a-HfO2 with an OH site density of 6.7 sites/nm², reaction Hf(NEtMe)4 → HfC12H32N4(H)* (in which the surface's O-H bond parts, with what it took from the surface in brackets; Hf(NEtMe)4 = tetrakis(ethylmethylamido)hafnium) at a full inhibitor layer of butanethiol (bound by BuSH + OH* → C4H9S* + H2O; 3.3 per nm²), A = 1.19 nm², P = 10 Pa / transition-state theory on HSE06-D3(BJ)//r²SCAN+rVV10 (remark: not checked against measurements; from a constrained structure, not a true saddle; one patch of a glass that a learned potential made; the top may be a constrained point on the way into the layer; with estimated vibrations) / log10 of the back-reaction rate constant in s⁻¹ at 250 °C: 1.1
Si(100)-(2×1), with one NH2 and one H on each dimer, and every NH2 on the same side of the row, reaction N-H* + MoO2Cl2 → N-MoO2Cl* + HCl, 1.18 nm² cell, gas at 10 Pa / transition-state theory on HSE06-D3(BJ)//r²SCAN+rVV10 (remark: r2SCAN+rVV10 missed its lab check on sticking probabilities; the adsorbed by-product has given its proton to another atom) / log10 of the back-reaction rate constant in s⁻¹ at 250 °C: 9.9
bare amorphous Al2O3, reaction [C6H5N]H* + Ru(EtCp)2 → [C6H5N]Ru(EtCp)* + EtCpH (Ru(EtCp)2 = bis(ethylcyclopentadienyl)ruthenium) at a full inhibitor layer of aniline (bound by aniline → C6H6N* + H*; 2.7 per nm²), less one molecule per cell,, 1.11 nm² cell, gas at 10 Pa / transition-state theory on HSE06-D3(BJ)//r²SCAN+rVV10 (remark: not checked against measurements; one patch of a glass that a learned potential made; with estimated vibrations) / log10 of the back-reaction rate constant in s⁻¹ at 250 °C: 1.2 / Ea for desorption of the gaseous product (Arrhenius, 250 °C): 0.55 eV / 250 °C desorption rate constant of the gaseous product, as log10(k/s⁻¹): 12.7 / log10 of the reaction probability per surface collision at 250 °C: -29.6
wurtzite CoO(0001) with 5.7 bridging OH per nm² (a model of cobalt's native oxide), reaction C4H9O3P* + H* → C4H10 + O3P* at a full inhibitor layer of butylphosphonic acid (bound by BuPO3H2 → PC4H10O3* + H*; 2.8 per nm²), 1.40 nm² cell / transition-state theory on optB88-vdW//r²SCAN+rVV10 (remark: r2SCAN+rVV10 missed its lab check on layers' densities and losses; a product that is written as adsorbed lies loose; other bonds change too; this method nearly closes the oxide's gap) / log10 of the back-reaction rate constant in s⁻¹ at 250 °C: -3.1 / Ea for desorption of the gaseous product (Arrhenius, 250 °C): 0.53 eV / 250 °C desorption rate constant of the gaseous product, as log10(k/s⁻¹): 11.0
clean Cu(100) surface, reaction HfCp(NMe2)3 → C11H22HfN3* + H* (by C-H scission; HfCp(NMe2)3 = (cyclopentadienyl)tris(dimethylamido)hafnium), A = 1.01 nm², P = 10 Pa / transition-state theory on rev-vdW-DF2//r²SCAN+rVV10 (remark: this method missed its lab check on sticking probabilities; crowded by its periodic images) / log10 of the back-reaction rate constant in s⁻¹ at 250 °C: 6.7 / log10 of the reaction probability per surface collision at 250 °C: -8.2
bare Mo(110), reaction C2H5O* → C2H5* + O* at a full inhibitor layer of ethanol (bound by EtOH → C2H5O* + ½ H2; 5.9 per nm²), 1.54 nm² cell / transition-state theory on rev-vdW-DF2//r²SCAN+rVV10 (remark: r2SCAN+rVV10 missed its lab check on layers' densities and losses; the products may lie far above their lowest places; the reference surface relaxed to a lower form; the top and products are at different molecules of the layer; with estimated vibrations) / log10 of the back-reaction rate constant in s⁻¹ at 250 °C: -1.4
amorphous WO3 with 4.1 × 10¹⁴ OH/cm² (model of W native oxide), reaction O-H* + HfCl4 → O-HfCl3* + HCl at a full inhibitor layer of trimethoxy(propyl)silane (bound by Si(nPr)(OMe)3 + H* → SiC5H13O2* + CH4O; 2.0 per nm²), less one molecule per cell,, A = 1.46 nm², P = 10 Pa / transition-state theory on HSE06-D3(BJ)//r²SCAN+rVV10 (remark: not checked against measurements; an unconfirmed saddle; one patch of a glass that a learned potential made; other bonds change too; with estimated vibrations) / log10 of the back-reaction rate constant in s⁻¹ at 250 °C: 7.6
clean Ru(0001) surface, reaction C6H9* + H2O → BuCCH + OH* at a full inhibitor layer of 1-hexyne (bound by BuCCH → C6H9* + ½ H2; 6.3 per nm²), A = 1.57 nm², P = 10 Pa / transition-state theory on r²SCAN+rVV10 (remark: this method missed its lab check on layers' densities and losses; a higher saddle may lie on the way; a lower path may exist; other bonds change too) / log10 of the back-reaction rate constant in s⁻¹ at 250 °C: 5.6
pristine (100) surface of TiN, reaction C6H18NSi2* → CH3* + C5H15NSi2* at a full inhibitor layer of hexamethyldisilazane (bound by SiMe3(NHSiMe3) → Si2C6H18N* + ½ H2; 1.7 per nm²), 1.78 nm² supercell / transition-state theory on r²SCAN+rVV10 (remark: this method missed its lab check on layers' densities and losses; an unconfirmed saddle; the products may lie far above their lowest places; the saddle may be that of another motion; with estimated vibrations) / log10 of the back-reaction rate constant in s⁻¹ at 250 °C: 5.9
bare CoSi2(111), ending in a Si-Co-Si trilayer, reaction MoCl5 → MoCl4* + Cl* at a full inhibitor layer of (dimethylamino)trimethylsilane (bound by SiMe3(NMe2) → SiC5H14N* + H*; 2.7 per nm²), 1.10 nm² cell, gas at 10 Pa / transition-state theory on r²SCAN+rVV10 (remark: not checked against measurements; from a constrained structure, not a true saddle; includes a rearrangement of the surface; other bonds change too; the inhibitors move aside, over an unknown barrier; the top may be a constrained point on the way into the layer; with estimated vibrations) / log10 of the back-reaction rate constant in s⁻¹ at 400 °C: 3.6
Ge(100)-(2×1), with one H on each dimer atom, reaction Ge-H* + MoOCl4 → Ge-Cl* + MoHOCl3, 1.28 nm² cell, gas at 10 Pa / transition-state theory on optB88-vdW//r²SCAN+rVV10 (remark: r2SCAN+rVV10 missed its lab check on sticking probabilities) / log10 of the back-reaction rate constant in s⁻¹ at 250 °C: 10.2 / log10 of the reaction probability per surface collision at 250 °C: -1.9
bare W(110), reaction Y(MeCp)3 → C18H20Y* + H* (by C-H scission; Y(MeCp)3 = tris(methylcyclopentadienyl)yttrium), 1.13 nm² cell, gas at 10 Pa / transition-state theory on r²SCAN+rVV10 (remark: this method missed its lab check on sticking probabilities; crowded by its periodic images) / log10 of the back-reaction rate constant in s⁻¹ at 250 °C: -0.2 / log10 of the reaction probability per surface collision at 250 °C: 0.0
La2O3(0001) (hexagonal, hydroxylated, 10.0 OH/nm²), reaction Ru(tmm)(CO)3 → RuC7H6O3* (in which the surface's O-H bond parts; Ru(tmm)(CO)3 = tricarbonyl(trimethylenemethane)ruthenium) at a full inhibitor layer of butanethiol (bound by BuSH + OH* → C4H9S* + H2O; 5.8 per nm²), less one molecule per cell,, A = 1.20 nm², P = 10 Pa / transition-state theory on HSE06-D3(BJ)//r²SCAN+rVV10 (remark: not checked against measurements; a higher saddle may lie on the way; an unconfirmed saddle; other bonds change too; the slab has a lower form; the surface has many forms, and lower ones may exist; with estimated vibrations) / log10 of the back-reaction rate constant in s⁻¹ at 250 °C: 11.3
uncovered cubic TaN(100) in a distorted form, reaction MoCl5 → MoCl4* + Cl*, A = 1.54 nm², P = 10 Pa / transition-state theory on optB88-vdW//r²SCAN+rVV10 (remark: r2SCAN+rVV10 missed its lab check on sticking probabilities; from a constrained structure, not a true saddle; the ideal slab's distortion is peculiar to this cell; with estimated vibrations) / log10 of the back-reaction rate constant in s⁻¹ at 250 °C: 2.7
clean Co(0001) surface, reaction HfCp2Me2 → C12H15Hf* + H* (by C-H scission; HfCp2Me2 = bis(cyclopentadienyl)dimethylhafnium), A = 0.84 nm², P = 10 Pa / transition-state theory on optB88-vdW//r²SCAN+rVV10 (remark: r2SCAN+rVV10 missed its lab check on sticking probabilities; crowded by its periodic images; other bonds change too) / log10 of the back-reaction rate constant in s⁻¹ at 250 °C: 7.3
bare NiSi(010) slab cut from the Pnma cell with b as its shortest edge, reaction Ru(EtCp)2 → Ru(EtCp)* + EtCp* (Ru(EtCp)2 = bis(ethylcyclopentadienyl)ruthenium) at a full inhibitor layer of aniline (bound by aniline → C6H6N* + H*; 2.7 per nm²), less one molecule per cell,, A = 1.13 nm², P = 10 Pa / transition-state theory on r²SCAN+rVV10 (remark: not checked against measurements; from a constrained structure, not a true saddle; the slab has a lower form; with estimated vibrations) / log10 of the back-reaction rate constant in s⁻¹ at 250 °C: -2.7 / log10 of the reaction probability per surface collision at 250 °C: -4.2
β-Si3N4(0001) with 6.0 OH and 6.0 NH per nm², carrying the product of O-H* + Mo(NtBu)2(NMe2)2 → O-Mo(NtBu)2(NMe2)* + HNMe2, reaction Mo(NtBu)2(NMe2)* + H2 → MoH(NtBu)2* + HNMe2, A = 1.50 nm², P = 10 Pa / transition-state theory on rev-vdW-DF2//r²SCAN+rVV10 (remark: not checked against measurements; the precursor's own reaction is doubtful; the reference surface relaxed to a lower form; the slab has a lower form) / log10 of the back-reaction rate constant in s⁻¹ at 250 °C: 1.8 / Ea for desorption of the gaseous product (Arrhenius, 250 °C): 0.77 eV / 250 °C desorption rate constant of the gaseous product, as log10(k/s⁻¹): 10.2 / log10 of the reaction probability per surface collision at 250 °C: -16.6
methylated amorphous SiO2 (a model of SiOCH), with 2.8 Si-CH3 and 1.4 OH per nm², reaction O-H* + SiH(NMe2)3 → O-SiH(NMe2)2* + HNMe2 (SiH(NMe2)3 = tris(dimethylamino)silane), 1.45 nm² cell, gas at 10 Pa / transition-state theory on optB88-vdW//r²SCAN+rVV10 (remark: r2SCAN+rVV10 missed its lab check on sticking probabilities; one patch of a glass that a learned potential made; the slab may have a lower form) / log10 of the back-reaction rate constant in s⁻¹ at 250 °C: 0.9
Ru(0001) surface covered by disordered RuO2 with 3.8 OH/nm² (Ru native-oxide model), reaction C3H9OSi* + H2O → C3H10OSi + OH* at a full inhibitor layer of (dimethylamino)trimethylsilane (bound by SiMe3(NMe2) + H* → SiC3H9* + C2H7N; 2.5 per nm²), A = 1.57 nm², P = 10 Pa / transition-state theory on r²SCAN+rVV10 (remark: this method missed its lab check on layers' densities and losses; a higher saddle may lie on the way; a structure isn't fully relaxed; its electronic state is in doubt; one patch of a glass that a learned potential made) / log10 of the back-reaction rate constant in s⁻¹ at 250 °C: 12.3
amorphous MoO3 slab with a surface OH density of 4.1 per nm², modeling the native oxide on molybdenum, reaction Ru(tmm)(CO)3 → Ru(tmm)(CO)2* + CO (Ru(tmm)(CO)3 = tricarbonyl(trimethylenemethane)ruthenium) at a full inhibitor layer of aniline (bound by aniline + OH* → C6H6N* + H2O; 2.7 per nm²), less one molecule per cell,, A = 1.46 nm², P = 10 Pa / transition-state theory on HSE06-D3(BJ)//r²SCAN+rVV10 (remark: not checked against measurements; a structure isn't fully relaxed; from a constrained structure, not a true saddle; one patch of a glass that a learned potential made; with estimated vibrations) / log10 of the back-reaction rate constant in s⁻¹ at 250 °C: 4.0